Computed values

PET-OMat-S (machine-learned potential) gives trigonal Zr₂Si₃C₅ (space group P3m1, #156) an energy of formation of -0.1 eV per atom.
PBE+U gives monoclinic Cr₂La₂GeO₉ (space group C2/m, #12) an energy of formation of -2.8 eV per atom.
DFT (LDA) predicts that trigonal ordered InTe₀.₂₅Se₀.₂₅S₀.₅ (space group P3m1, #156) has an energy of formation of -0.5 eV per atom.
MS2 gives rhombohedral ordered In₀.₆Al₀.₄As₀.₄Sb₀.₆ (space group R3m, #160) (remark: doubtful: it includes the strain energy of another functional's geometry) an energy of formation of -0.2 eV per atom.
DFT-r2SCAN gives trigonal Ga₅InNAs₅ (space group P3m1, #156) (remark: doubtful: it includes the strain energy of another functional's geometry) an energy of formation of -0.2 eV per atom.
optB88-vdW predicts that orthorhombic SbB₅P₆ (space group Amm2, #38) has an energy of formation of 0.4 eV per atom.
DFT-PBEsol predicts that trigonal NbTi₄CrN₆ (space group P3̄m1, #164) has an energy of formation of -1.6 eV per atom.
PBE+U predicts that monoclinic RhCoSr₃O₆ (space group C2/c, #15) has an energy of formation of -2.4 eV per atom.
MACE-MPA-0 (machine-learned potential) gives orthorhombic ordered Hf₀.₅Ti₀.₅NbO₄ (space group Cmm2, #35) an energy of formation of -3.0 eV per atom.
DFT-r2SCAN predicts that trigonal Mg₆S₂Se₃Te (space group P3m1, #156) (remark: doubtful: it includes the strain energy of another functional's geometry) has an energy of formation of -1.4 eV per atom.
r2SCAN+D3(BJ) gives Mo2SeTe3 (space group P3m1) an energy of formation of -0.4 eV per atom.
DFT-PBEsol predicts that orthorhombic PtCo₃Cu₂ (space group Cmmm, #65) has an energy of formation of 0.2 eV per atom.
PBE+U gives orthorhombic VScGe₂O₇ (space group Cmme, #67) an energy of formation of -2.6 eV per atom.
DFT-PBEsol predicts that monoclinic titanium monoaluminide (space group P2/m, #10) has an energy of formation of -0.3 eV per atom. Experimentally, TiAl (L10 (γ), P4/mmm) has a formation enthalpy of -75.3 kJ/mol (298 K).
WC gives MgAgAs-type SnAuSc an energy of formation of -0.8 eV per atom.
DFT-PBE predicts that CdZnSSe (space group P3m1) has an energy of formation of -0.6 eV per atom.